reaction Ir(EtCp)(cod)* → Ir(cyclo[CCH2CH2CHCHCH2CH2CH])(EtCp)* + H* on Ir(211) precovered with 7.7 O per nm², 1.82 nm² cell, cod: 1,5-cyclooctadiene by optB88-vdW//rev-vdW-DF2 (remark: the same calculation in rev-vdW-DF2 missed its lab check on clean surfaces' barriers; the barrier may be too high, as the path starts above the reactants' lowest state; the clean surface was searched harder than the layer; it binds differently on the clean surface) -> ETS(covered) − ETS(clean), both relative to the gas phase 3.50 eV
monoclinic ZrO2 (space group P21/c), (Ca_Zr–N_O) defect complex, charge +2, spin 1/2, on the O site with 3 Zr at a mean 2.09 Å, about C1 symmetry, nucleus: Zr with 7 O at 2.03 to 2.27 Å and 1 N at 2.58 Å, 2.58 Å from the atom with the most spin by DD-PBE0 on HSE06 geometries -> ⁹¹Zr quadrupole coupling constant CQ 37.1 MHz, Voronoi spin population of the atom 0.002 electrons
CCCHCCF adsorbed on the Al/Cu-terminated (101) surface of θ-CuAl2 by optB88-vdW//rev-vdW-DF2 (remark: the same calculation in rev-vdW-DF2 missed its lab check) -> formation energy taking CH4(g), HF(g) and H2(g) as reference states 8.50 eV
first intermediate in the aqueous cleavage of the Si-H bond of SiH(NH2)2-H (a cluster model of hydrogen-rich nitride or polysilazane) by HF, 3 further explicit waters, etchant at 1 mol/L, associative path; at this point: adduct by ωB97M-V/SMD//B3LYP-D4 -> Si–H(leaving group) Wiberg bond index 0.86, intrinsic atomic orbital partial charge on the central silicon atom 1.32 e, leaving H atom charge (IAO) -0.23 e, Wiberg bond order (WBO) of the new silicon–fluorine bond 0.46
SiCl4* → SiCl3* + Cl* on the Ni-terminated (100) surface of δ-Ni2Si (b < a < c setting) with 2.9 PF3/nm² preadsorbed, 1.05 nm² cell by RPBE//rev-vdW-DF2 (remark: the layer rearranges into a higher form than its reference, and a lower one may exist; any barrier to entering the layer is left out; the saddle is mainly another motion than the bond's breaking) -> ETS relative to the gas-phase reactant 1.39 eV
β-Si3N4(0001) with 6.0 NH2 and 6.0 NH per nm², reaction N-SiH(NMe2)2* + NH3 + NH3 → N-SiH(NH2)(NMe2)* + HNMe2 + NH3 (co-reactant's ligand exchange; following N-H* + SiH(NMe2)3 → N-SiH(NMe2)2* + HNMe2; the grafted Si is bonded to one NH of the surface), 1.50 nm² cell by rev-vdW-DF2//r2SCAN+rVV10 (remark: not checked against measurements) -> E_ads of both molecules co-adsorbed before reaction, negative when bound -0.65 eV, E(separated products) − E(separated reactants) 0.29 eV, ΔE_rxn (separated reactants → separated products, best site found) 0.09 eV, E(adsorbed products before desorption) − E(separated reactants) -0.40 eV, desorption energy for both volatile products 0.69 eV
ferroelectric orthorhombic HfO2, (C_O–Zr_Hf) defect complex, charge -2, at a 4-fold site of O, C1 symmetry by r2SCAN -> average distance between the defect C atom and 3 neighboring Hf atoms 2.115 Å, total spin magnetic moment 0 Bohr magnetons
transition-state structure for F diffusing into CoSi(100) (Co/Si termination), the most weakly bound atom of an adsorbed layer of 5.1 F atoms/nm² (4 per cell), with the others left on the surface, between its most stable site on the surface and that up to 2.15 Å deep by rev-vdW-DF2 (remark: the saddle leads to a state with another adatom moved) -> smaller of the two fluorine normal-mode frequencies transverse to the reaction path with the host immobilized 304 cm⁻¹, larger of the two fluorine normal-mode frequencies transverse to the reaction path with the host immobilized 406 cm⁻¹
aqueous [Ce(C2H6O7P2)(OH)(H2O)5]⁺, dodecahedral, singlet, ligand bound by 2 phosphoryl O, protonated at alcohol O and phosphoryl O ×2; ligand, in any protonation state: 1-hydroxyethane-1,1-diphosphonate by B3LYP-D4/C-PCM with no outer waters -> highest harmonic frequency 3826 cm⁻¹
the aqueous equilibrium [Ru(H2O)6]²⁺ + I⁻ ⇌ [RuI(H2O)5]⁺ + H2O by r2SCAN-D4/SMD//B3LYP-D4 with no outer waters (remark: the same calculation in ωB97M-V/SMD missed its lab check; the method's mean absolute error on like measurements is 10.1 log units) -> log10 of the stability constant at 25 °C 7.9
a-HfSiO4, reaction Si-O + HCl → Si-Cl + H-O of one molecule with one Si-O bond, at one 1.61 Å bond picked for a low transition state, with the attacked Si bonded to 4 O, and the leaving O to 1 Si and 1 Hf at an angle of 109° to the bond, before the molecule comes by r2SCAN+rVV10 (remark: a learned potential made the glass) -> Bader charge on the attacked Si atom 3.23 e, atoms-in-molecules (AIM) net charge of the leaving oxygen -1.46 e
reaction Al(CH3)3* → Al(CH3)2* + CH3* on the Al/Sc termination of Al3Sc(111) precovered by N(CH3)2 at 4.3 per nm², 1.16 nm² cell by RPBE//rev-vdW-DF2 (remark: the saddle has no imaginary mode on a rigid slab; the layer rearranges into a higher form than its reference, and a lower one may exist; the barrier may be too low, as DFT didn't follow the whole path; it binds differently on the clean surface) -> ETS(covered) − ETS(clean), both relative to the gas phase 2.02 eV
beta-Ga2O3 (space group C2/m), Zn on Ga's site next to interstitial Ga, charge +2, on the Ga site with 4 O at 1.84 to 1.87 Å by r2SCAN -> Bader effective charge of an individual Ga atom at a distance of 1.3 Å from the defect center 1.89 e, Bader effective charge of an individual O atom at a distance of 1.5 Å from the defect center -1.27 e, O Bader charge (mean of 2 atoms, 2.1 Å from defect centre) -1.29 e, Bader effective charge of an individual O atom at a distance of 2.2 Å from the defect center -1.28 e, Bader effective charge of an individual Ga atom at a distance of 3.0 Å from the defect center 1.92 e, O Bader charge (mean of 2 atoms, 3.1 Å from defect centre) -1.30 e
a-Ti45W30N25, melt-quenched by PBEsol (remark: its elements have begun to separate, so it may depend on the cell's size; a learned potential made the glass) -> minimum N–N pair distance r_min 2.45 Å, smallest distance between nitrogen and tungsten atoms 1.94 Å, smallest distance between nitrogen and titanium atoms 1.86 Å, minimum W–W pair distance r_min 2.42 Å, smallest distance between tungsten and titanium atoms 2.44 Å, minimum Ti–Ti pair distance r_min 2.49 Å
α-cristobalite SiO2(101) with a single-silanol density of 4.9 nm⁻², band of the antisymmetric C-H stretch of CH2 bonded to two C (2 modes per cell) at the reacting site after the step O-H* + Ir(MeCp)(chd) → O-Ir(chd)* + MeCpH (chd = 1,3-cyclohexadiene), 1.6 nm² cell by PBEsol (remark: such values missed their lab check in r2SCAN+rVV10; the product may have lower forms) -> mean harmonic wavenumber weighted by IR intensity 2993 cm⁻¹
Ni solute at the bcc Mo Σ5 (001) twist grain boundary, substituting for Mo 1.3 Å from the boundary plane, one solute atom per 0.99 nm² by r2SCAN (remark: this method missed its lab check) -> energy of the segregated solute minus that of the solute on a substitutional site in bulk Mo -0.74 eV
wurtzite GaN (space group P63mc), Ge on Ga's site next to Mn on Ga's site, in its lowest form at each charge by DD-r2SCAN (remark: not checked against measurements) -> charge-state +1 relaxation volume, Fermi level pinned to the valence band edge 0.7 Å³, relaxation volume of the defect with charge +1, electron chemical potential at the CBM 6.8 Å³, gradient of formation energy against tensile biaxial strain, (001) plane, charge +1, p-type limit (EF at VBM) -108 meV/%, lowest slope of formation energy vs. tensile strain among defect orientations, uniaxial stress along [100], charge +1, Fermi level at the valence band maximum -43 meV/%, upper limit over orientations of the formation energy vs. tensile strain slope, uniaxial stress along [100], charge +1, Fermi energy at the valence band edge -28 meV/%
a-InZnO (In:Zn = 5:1), O atom (bonded to 3 In and 1 Zn; 1.92 Å from the defect) at an O vacancy (charge +2; the missing O was bonded to 4 In; nearest metals In at 1.8 Å, In at 2.4 Å, In at 2.9 Å, In at 3.0 Å and Zn at 3.2 Å) by r2SCAN (remark: such values missed their lab check; a learned potential made the glass) -> ¹⁷O quadrupole coupling C_Q (eQV_zz/h) 3.14 MHz, EFG asymmetry parameter η 0.58
HfS2 (P-3m1) with 2.08% of the S sites occupied by N (6.2×10²⁰ cm⁻³), bulk layered crystal, periodic array of neutral dopants, at the undoped r2SCAN+rVV10 lattice, no spin-orbit coupling by TASK on r2SCAN+rVV10 geometries (remark: not checked against measurements) -> number of valence-band holes per acceptor 1
reaction intermediate of CoCl2 + Al(C2H5)3 → Co(C2H5)Cl + Al(C2H5)2Cl (ligand exchange, gas phase), quartet, with both the old and the new bonds by ωB97X-D3(BJ) -> α minus β electron population on the first reactant's atoms 2.80
Cl-covered Ge(001)-2×1, reaction SiH2(g) + Cl* → SiH2Cl* (insertion in a surface bond) at a surface Sn atom next to Ge, 2.56 nm² cell by RPBE//r2SCAN+rVV10 (remark: not checked against measurements; a structure isn't fully relaxed) -> energy of adsorption before reaction, with negative values for bound states -1.10 eV, reaction energy from separated reactants to product -2.68 eV
Sr/Ti co-doped rocksalt AlN with 12.5% Sr and 12.5% Ti on the cation sites, stress-free, one quasi-random Al36Sr6Ti6N48 cell by HSE06 on r2SCAN+rVV10 geometries (remark: the same calculation in r2SCAN+rVV10 missed its lab check) -> energy above the wurtzite phase 364.8 meV per formula unit
tetragonal Hf0.5Zr0.5O2:Ti (P42/nmc, Ti at 12.5% of cations), clamped to the polar phase's (001) plane at -2% biaxial strain, in its own lowest orientation, one quasi-random Hf14Zr14Ti4O64 cell by r2SCAN+rVV10 (remark: the tetragonal cell is distorted, and is tetragonal only on average) -> Q_Bader(Ti), mean 2.34 e, Q_Bader(Hf), mean 2.73 e, Q_Bader(Zr), mean 2.69 e, Q_Bader(O), mean -1.33 e
pristine Cu2O(111), surface O atom (bonded to 2 Cu, and to C of the adsorbate; 0.1 Å above the adsorbate-free surface's top heavy atom) beside intact adsorbed Mo(CO)6, coverage 0.81 per nm² by r2SCAN on r2SCAN+rVV10 geometries (remark: another termination may be more stable; the surface is metastable, as it has a lower form; partly dissociated, with a bond stretched by over 18%; includes a rearrangement of the slab; a bond of the surface opens) -> O Bader charge (ground state) -1.18 e